Simulation summary

formula; system; theory; remark; incorporation energy (negative if favourable) [eV]
clean (110) surface of GaSb; reaction Si (adatom) + Ga (top layer) → Si (top layer) + Ga (adatom) (incorporation of an adatom), cell cross-section 1.58 nm² parallel to the surface; rev-vdW-DF2//r2SCAN+rVV10; not checked against measurements; -0.77
clean AlAs(110); reaction Mg (adatom) + Al (top layer) → Mg (top layer) + Al (adatom) (incorporation of an adatom), 1.36 nm² cell; RPBE//r2SCAN+rVV10; not checked against measurements; -0.22